According to OFR2, V2Ta3Si [Cmmm] (remark: doubtful: it includes the strain energy of another functional's geometry) has a formation energy from the elements of -0.16 eV atom⁻¹.

According to WC, Cu3Au4 [I4/mmm] (remark: doubtful: it includes the strain energy of another functional's geometry) has a formation energy from the elements of -0.02 eV atom⁻¹.

At the vdW-DF-C09 level, a sheet of Mo2ReS5Te [Cm] (1 layer) (remark: doubtful: it includes the strain energy of another functional's geometry) shows a formation energy from the elements of -0.68 eV atom⁻¹.

According to DFT-LDA, an isolated sheet of Bi2Sb2S3Te3 [Pm] (1L) (remark: doubtful: it includes the strain energy of another functional's geometry) has a formation energy from the elements of -0.21 eV atom⁻¹.

At the r²SCAN level, K2NiF4-type VSr2O4 shows a formation energy from the elements of -3.08 eV atom⁻¹.

According to r²SCAN, TiW2Mn [P4/nmm] has a formation energy from the elements of -0.02 eV atom⁻¹.

According to PET-OMat-S (machine-learned potential), Al2AuSc3 [P4/mmm] has a formation energy from the elements of -0.56 eV atom⁻¹.

At the r²SCAN+D3(BJ) level, Sc3CF3 [R-3] shows a formation energy from the elements of -2.74 eV atom⁻¹.

At the PET-OMat-S+D3(BJ) (machine-learned potential) level, SrSi7P10 [P1] shows a formation energy from the elements of -0.30 eV atom⁻¹.

At the mBEEF level, Ti3Se [Cmcm] (remark: doubtful: it includes the strain energy of another functional's geometry) shows a formation energy from the elements of -0.63 eV atom⁻¹.

At the r²SCAN level, BiZn2Sr2AsF2 [Imma] shows a formation energy from the elements of -1.97 eV atom⁻¹.

At the DFT-LDA level, Zr2Ni2Ge3 [Cmcm] (remark: doubtful: it includes the strain energy of another functional's geometry) shows a formation energy from the elements of -0.66 eV atom⁻¹.